Computed values

compound; case; theory; mean Ce–O_sulfuryl distance [Å]; average Ce–OH₂ bond length [Å]; number of solute–H···OH₂ hydrogen bonds to the outer waters; count of accepted hydrogen bonds from outer-sphere water
[Ce(H2NSO3)(H2O)8]²⁺ in aqueous solution; "tricapped trigonal prismatic, doublet, ligand bound by 1 sulfuryl O; ligand, in any protonation state: sulfamate"; B3LYP-D4/C-PCM with 12 explicit outer waters; 2.587; 2.612; 15; 6